lead cadmium sulfide (PbCdS2) (P-6m2), on the lattice of PbZnS2; rVV10; mean nearest-neighbour (NN) spacing: 2.579 angstrom; average of the 3 shortest interatomic distances from the Cd site: 2.448 angstrom
MnFe2 (Cmmm), +1.5% biaxial strain in the (001) plane, other dimensions held; PBE; mean nearest-neighbour (NN) spacing: 2.446 angstrom; minimum first-shell distance around Mn: 2.434 angstrom; largest Mn–ligand distance in the first coordination shell: 2.891 angstrom
MnP-type IrSi; PBE; DOS near EF (about ±0.2 eV): 0.437 states/eV per atom
Hg5S4Se (Cm); r²SCAN; atomic volume: 27 Å^3/atom